Task: estimate the r2SCAN+rVV10 with HSE06 band edges result for a tetragonal Na₂HgO₂(001)/cubic In₂O₃(100) stack.
Answer: valence band offset (Na₂HgO₂ relative to In₂O₃) 0.297 eV and conduction band offset (Na₂HgO₂ relative to In₂O₃) 0.485 eV

Task: estimate the r2SCAN+rVV10 result for orthorhombic SrCaGe(001) deposited on tetragonal Dy₂O₂Te(102).
Answer: W_sep 0.865 J m⁻², shortest film–substrate distance 2.47 Å and interfacial dipole shift 0.195 eV

Task: estimate the r2SCAN+rVV10 result for monoclinic V₂Se₉(110) deposited on orthorhombic InGaN₂(100) [wurtzite (11-20)].
Answer: W_sep 0.935 J m⁻², shortest film–substrate distance 1.76 Å and interfacial dipole shift 0.636 eV

Q: What does r2SCAN+rVV10 give for P-3m1 MgI2(01-11) on I4/mmm Ca4P2O(110)?
A: The W_sep is 0.737 J m⁻², the shortest film–substrate distance is 2.46 Å and the interfacial dipole shift is 1.46 eV.

Q: What does r2SCAN+rVV10 with HSE06 band edges give for an orthorhombic Ca₂SnO₄(010)/tetragonal Ba₂ZnN₂(110) stack?
A: The valence band offset (Ca₂SnO₄ relative to Ba₂ZnN₂) is -2.39 eV and the conduction band offset (Ca₂SnO₄ relative to Ba₂ZnN₂) is 0.900 eV.

Q: What does r2SCAN+rVV10 give for cubic GaAs(111)B deposited on α-GaGeTe(0001)?
A: The W_sep is 0.362 J m⁻², the shortest film–substrate distance is 2.72 Å and the interfacial dipole shift is 0.895 eV.

Task: estimate the r2SCAN+rVV10 with HSE06 band edges result for P21/m ZrSe3(001) on P212121 BaSiO3(001).
Answer: valence band offset (ZrSe₃ relative to BaSiO₃) 1.10 eV and conduction band offset (ZrSe₃ relative to BaSiO₃) -4.41 eV

Q: What does r2SCAN+rVV10 give for tetragonal TiGa₃(101) deposited on cubic Rb₂S(111), lattice match 2 (remark: this method failed a lab check: work of separation)?
A: The W_sep is 0.576 J m⁻².

Q: What does r2SCAN+rVV10 give for hexagonal Tc(101̄0) deposited on tetragonal ZnSnP₂(101) (remark: this method failed a lab check: work of separation)?
A: The W_sep is 2.87 J m⁻².

Task: estimate the r2SCAN result for cubic Co₃Si [Fm3̄m].
Answer: B_0 225 GPa

Q: What does r2SCAN+rVV10 give for tetragonal Nb₃Si₂(100) deposited on antiperovskite K₃OI(100)?
A: The shortest film–substrate distance is 1.86 Å and the interfacial dipole shift is 2.39 eV.

Task: estimate the r2SCAN+rVV10 result for cubic LaRu₂(111) deposited on hexagonal Mg(0001).
Answer: W_sep 1.50 J m⁻², shortest film–substrate distance 2.93 Å and contact potential difference (CPD) -1.04 eV

Task: estimate the r2SCAN result for Al3Ru on amorphous ZrO2 (remark: a learned potential made the glass; this method failed a lab check: effective work function on HfO₂).
Answer: effective work function (EWF) 3.63 eV

Q: What does r2SCAN+rVV10 give for α-Pt₂Si(100) deposited on stannite Cu₂CdGeTe₄(001) (remark: this method failed a lab check: work of separation)?
A: The W_sep is 1.13 J m⁻².

Task: estimate the HSE06 with r2SCAN's spin-orbit shift result for a PtSeS/BiTeCl heterobilayer.
Answer: theoretical E_g(BiTeCl) 1.54 eV and theoretical E_g(PtSeS) 2.11 eV

Task: estimate the r2SCAN+rVV10 with HSE06 band edges result for a hexagonal AlN(101̄0)/hexagonal BN(0001) stack.
Answer: valence band offset (AlN relative to BN) -0.0465 eV and conduction band offset (AlN relative to BN) 0.0808 eV